Calculated properties

[optB88-vdW//rev-vdW-DF2] SiH4* on Si-terminated CoSi2(111) (remark: the same calculation in rev-vdW-DF2 missed its lab check; an adsorbed state has a lower form, perhaps behind a barrier): chemisorption or physisorption energy (negative if bound) = -0.26 eV
[transition-state theory on optB88-vdW//r2SCAN+rVV10] clean ruthenium (0001) surface, reaction HfCp(NMe2)3 → Hf(C5H5)(NMe2)2* + NMe2* (HfCp(NMe2)3 = (cyclopentadienyl)tris(dimethylamido)hafnium) at a full inhibitor layer of 1,2,4-triazole (bound by triazole → C2H3N3*; 3.8 per nm²), surface cell area 1.57 nm², p = 10 Pa (remark: not checked against measurements; a structure isn't fully relaxed; from a constrained structure, not a true saddle; the inhibitors move aside, over an unknown barrier; with estimated vibrations): common logarithm of the forward reaction rate coefficient (per second, from the adsorbed state) at 250 °C = -19.2
[transition-state theory with Eckart tunneling on PBE0-D3(BJ)//ωB97X-D3(BJ)] gas-phase reaction Hf(CH3O)3Cp + SiH3NHSiH3 → Hf(N(SiH3)2)(CH3O)2Cp + CH3OH, second reactant: a molecular model of an imide bridge; surface modeled: silicon nitride (remark: not checked against measurements): log10 of the bimolecular rate constant in cm³/(molecule·s) at 100 °C (high-pressure limit) = -20.4, log10 of the bimolecular rate constant in cm³/(molecule·s) at 200 °C (high-pressure limit) = -19.6, log10 of the bimolecular rate constant in cm³/(molecule·s) at 300 °C (high-pressure limit) = -19.1, log10 of the bimolecular rate constant in cm³/(molecule·s) at 400 °C (high-pressure limit) = -18.7
[r2SCAN+rVV10] methylated amorphous SiO2 (a model of SiOCH), with 2.8 Si-CH3 and 1.4 OH per nm², TaCl5 adsorbed, 1.45 nm² cell (remark: not checked against measurements; one patch of a glass that a learned potential made; the slab may have a lower form): molecular ΔE_ads (negative for binding) = -0.98 eV
[ωB97X-D3(BJ)] gaseous Ir(allyl)2⁺, singlet, cation of: bis(allyl)iridium: min. Ir-C distance (centre to ligand) = 2.053 Å, center-to-ligand d_max(Ir–C) = 2.176 Å, allyl-Ir-allyl angle = 139 degrees
[rev-vdW-DF2] PCl3 on clean TiN(100), coverage 0.86 per nm², reacted: split into PCl2 (on Ti) and Cl (on Ti), 1 P-Cl bond opened: shortest bond from adsorbate Cl to surface Ti = 2.36 Å
[PBE0-D3(BJ)] gas-phase reaction Cu3Cl3 → 3 CuCl (remark: not checked against measurements): enthalpy change of dissociation at 298 K = 536.5 kJ mol⁻¹, reaction entropy ΔS at T = 298 K and p = 1 bar = 306 J/(mol K)
[r²SCAN] amorphous InGaZnO4, Ga atom (bonded to 5 O; 3.51 Å from the defect) at an O vacancy (charge 0; the missing O was bonded to 1 In, 1 Ga and 1 Zn; nearest metals Zn at 1.7 Å, Ga at 1.7 Å, In at 2.5 Å, Ga at 2.6 Å and In at 2.9 Å) (remark: not checked against measurements; a learned potential made the glass; includes a lasting rearrangement of the glass; with the core hole its sign may differ): Ga 1s binding energy shift in the initial-state approximation, relative to the Ga mean in the pristine film = -0.10 eV, Ga 1s BE shift (initial state only, same atom, defective minus pristine) = -0.02 eV
[DD-RSH-CAM] m-hafnium dioxide, Cu_Hf center (remark: less sure for a partly filled d or f shell; this method missed its lab check): charge-state transition level (+/2-) referenced to the VBM = 1.87 eV, charge-state transition level (+/2-) under the CBM = 4.92 eV, charge-state transition level (2-/3-) referenced to the VBM = 5.86 eV, charge-state transition level (2-/3-) under the CBM = 0.92 eV
[ωB97X-D3(BJ)] reactant complex of the gas-phase reaction HfCpCl3 + SiF(OH)(OSiH3)2 → Hf(OSiF(OSiH3)2)Cl3 + CpH, singlet; second reactant: a molecular model of a silanol beside a fluoride; surface modeled: silica: interatomic distance R(Hf-C) for the bond cleaved during the reaction = 2.46 Å, hafnium-carbon bond order from Mayer analysis for the bond that the reaction breaks = 1.93, interatomic distance R(H-O) for the bond cleaved during the reaction = 0.97 Å, hydrogen-oxygen bond order from Mayer analysis for the bond that the reaction breaks = 0.86, d(Hf–O) for the bond formed by the reaction = 2.31 Å, Mayer bond order of the Hf–O bond formed in the reaction = 0.35
[r2SCAN on r2SCAN+rVV10 geometries] hydrogenated amorphous silicon carbon nitride (SiCN:H) with 39 at.% H (model composition Si36N22C28H54), reaction Si-N + H2S → Si-SH + H-N of one molecule with one Si-N bond, single site selected for low TS energy: bond length 1.77 Å, attacked Si bound to 2 N and 2 C, leaving N bound to 1 H and 2 Si at 116° and 118° to the breaking bond (remark: the same calculation in r2SCAN+rVV10 missed its lab check on reaction energies; the glass is a bond-switching model; the attacked bond doesn't fully break): reaction energy ΔE referenced to the isolated molecule and the bare glass, negative if favorable = -0.09 eV
[LAK on r2SCAN geometries] Si3Ge (P-4m2) with P on 12.5% of the Ge sites (1.5×10²¹ cm⁻³), ordered alloy, periodic array of neutral dopants, at the undoped r2SCAN lattice, no spin-orbit coupling (remark: not checked against measurements; the sampled k-points may miss some valleys): Fermi level relative to the conduction band minimum of the undoped host at the same electron concentration with a jellium background = 0.492 eV
[r2SCAN on r2SCAN+rVV10 geometries] hydrogenated amorphous silicon nitride (SiN:H) with 20% H (modelled as Si44N62H26), one CH4 molecule, at one cell's lowest site, centred 3.08 Å from the nearest atom of the undisturbed glass, closest contact H to H 2.53 Å (remark: not checked against measurements; the glass is a bond-switching model): solution energy E_sol (gas-phase reference, negative = bound) = -0.13 eV
[r2SCAN with HSE06 band edges] triclinic hafnium zirconate (HfZrO4) [P-1], Sb_Hf center, ordered alloy (remark: the host's gap may be too narrow; this method missed its lab check): charge-state transition level (+/-) referenced to the VBM = 3.14 eV, charge-state transition level (+/-) under the CBM = 2.24 eV
[rev-vdW-DF2//r2SCAN+rVV10] bare W(110), reaction Hf(MeCp)2Me(OMe) → C14H19HfO* + H* (by C-H scission; Hf(MeCp)2Me(OMe) = methoxo(methyl)bis(methylcyclopentadienyl)hafnium) at a full inhibitor layer of pyridine (bound by pyridine → C5H4N* + ½ H2; 4.7 per nm²), less one molecule per cell,, 1.48 nm² cell (remark: not checked against measurements; the reference layer relaxed to a lower form): ETS relative to the separated reactants = 0.76 eV, ETS − EIS, with the adsorbed state as initial state (IS) = 1.63 eV, ETS(inhibited) − ETS(uninhibited), each at its best site = 3.15 eV
[ωB97M-V/SMD//B3LYP-D4 with no outer waters] [TeO2(HO2)(OH)3]2− in water, octahedral, singlet, ligand bound by 1 O, protonated at O; ligand, in any protonation state: peroxide: Te charge in Knizia's intrinsic atomic orbital scheme = 2.73 e, total IAO charge on coordinated HO2 = -0.73 e, mean q_IAO per OH ligand = -0.56 e, average IAO charge per oxo ligand = -1.16 e, maximum hydrogen IAO charge = 0.395 e